## rhombohedral ordered Ta0.2Nb0.8C (R-3m, #166)
DFT (PBE) results
lattice constant a: 3.169 Å
unit-cell edge length c: 38.83 Å
mass per unit volume: 9.038 g/cm^3
⟨d_NN⟩: 2.237 Å
shortest bond length from C to its first coordination sphere: 2.232 Å
maximum distance from C to its first-shell neighbors: 2.252 Å

## monoclinic FeCu2F5 (C2/c, #15)
PBE+U results
lattice constant a: 10.76 Å
cell length b: 5.361 Å
unit-cell edge length c: 7.398 Å
β angle of the conventional unit cell: 108.2 degrees

## Sr2TiMnO6 (P4/mmm), at 8 GPa
DFT (PBEsol) results
remark: not the ground state
lattice constant a: 3.800 Å
unit-cell edge length c: 7.546 Å
mass per unit volume: 5.699 g/cm^3
⟨d_NN⟩: 2.032 Å
shortest bond length from Ti to its first coordination sphere: 1.900 Å
maximum distance from Ti to its first-shell neighbors: 1.931 Å

## rhombohedral ordered Ti0.5Zr0.5O2 (R-3m, #166), under an applied pressure of 6 GPa
DFT (PBEsol) results
lattice constant a: 3.483 Å
unit-cell edge length c: 16.67 Å
mass per unit volume: 5.775 g/cm^3
⟨d_NN⟩: 2.072 Å
shortest bond length from Ti to its first coordination sphere: 2.028 Å
maximum distance from Ti to its first-shell neighbors: 2.102 Å
expt.: Ti0.5Zr0.5O2 (orthorhombic, Pbcn) at ambient pressure: density = 5.15 g/cm³ (theoretical density from unit cell)

## VHfS4, atomically thin sheet, in-plane uniaxial ε = +1.6%, ⊥ shortest lattice translation
DFT (PBE) results
lattice constant a: 3.446 Å
cell length b: 6.097 Å
⟨d_NN⟩: 2.434 Å
vertical distance between the top and bottom atoms: 2.933 Å
shortest bond length from Hf to its first coordination sphere: 2.519 Å
maximum distance from Hf to its first-shell neighbors: 2.545 Å

## tetragonal Nb2CN (P4/nmm, #129), uniaxial strain ∥ [001]: +1.5%
DFT (PBE) results
lattice constant a: 3.134 Å
unit-cell edge length c: 9.085 Å
mass per unit volume: 7.882 g/cm^3
⟨d_NN⟩: 2.213 Å
shortest bond length from N to its first coordination sphere: 2.218 Å
maximum distance from N to its first-shell neighbors: 2.333 Å

## In4GaP2As3 (Imm2)
DFT (PBE) results
lattice constant a: 4.249 Å
cell length b: 4.250 Å
unit-cell edge length c: 30.07 Å
mass per unit volume: 4.990 g/cm^3
⟨d_NN⟩: 2.583 Å
shortest bond length from In to its first coordination sphere: 2.588 Å

## rhombohedral ordered Sn0.2Ge0.2Si0.6 (R3m, #160)
DFT (r2SCAN) results
lattice constant a: 4.039 Å
unit-cell edge length c: 49.62 Å
mass per unit volume: 3.916 g/cm^3
⟨d_NN⟩: 2.434 Å

## In2GaAlN4 (P3m1), +1% biaxial strain in the (0001) plane
DFT (PBEsol) results
lattice constant a: 3.368 Å
unit-cell edge length c: 10.86 Å
mass per unit volume: 5.953 g/cm^3
⟨d_NN⟩: 1.998 Å
shortest bond length from In to its first coordination sphere: 2.105 Å
maximum distance from In to its first-shell neighbors: 2.179 Å

## Co3Ni2Si10 (Immm)
DFT (PBE) results
lattice constant a: 3.794 Å
cell length b: 5.380 Å
unit-cell edge length c: 19.03 Å
mass per unit volume: 4.915 g/cm^3
⟨d_NN⟩: 2.303 Å
shortest bond length from Ni to its first coordination sphere: 2.327 Å

## rhombohedral PbBaH6 (R-3m, #166), under an applied pressure of 8 GPa
DFT (PBEsol) results
lattice constant a: 6.779 Å
unit-cell edge length c: 6.671 Å
mass per unit volume: 6.578 g/cm^3
⟨d_NN⟩: 1.988 Å
shortest bond length from Ba to its first coordination sphere: 2.455 Å
maximum distance from Ba to its first-shell neighbors: 2.551 Å

## monoclinic ordered Ta0.875Nb0.125C (C2/m, #12), biaxially strained by -1% in the (001) plane
DFT (PBE) results
lattice constant a: 20.57 Å
cell length b: 3.131 Å
unit-cell edge length c: 5.519 Å
mass per unit volume: 13.65 g/cm^3
⟨d_NN⟩: 2.222 Å
shortest bond length from Nb to its first coordination sphere: 2.237 Å

## rhombohedral SnPbTe2 (R-3m, #166)
DFT (LDA) results
lattice constant a: 4.447 Å
unit-cell edge length c: 21.82 Å
mass per unit volume: 7.747 g/cm^3
⟨d_NN⟩: 3.130 Å

## trigonal SnGe2Se3 (P-3m1, #164)
DFT (PBE) results
lattice constant a: 4.094 Å
unit-cell edge length c: 10.06 Å
mass per unit volume: 5.694 g/cm^3
⟨d_NN⟩: 2.876 Å
shortest bond length from Sn to its first coordination sphere: 2.996 Å
maximum distance from Sn to its first-shell neighbors: 2.996 Å

## tetragonal CuNaS (P4/nmm, #129), biaxially strained by +1% in the (001) plane
DFT (PBEsol) results
lattice constant a: 3.901 Å
unit-cell edge length c: 6.534 Å
mass per unit volume: 3.961 g/cm^3
⟨d_NN⟩: 2.563 Å
shortest bond length from S to its first coordination sphere: 2.411 Å
maximum distance from S to its first-shell neighbors: 2.411 Å

## hexagonal NbTi6Sc (P-6m2, #187)
DFT (PBEsol) results
lattice constant a: 5.884 Å
unit-cell edge length c: 4.670 Å
mass per unit volume: 5.041 g/cm^3
⟨d_NN⟩: 2.868 Å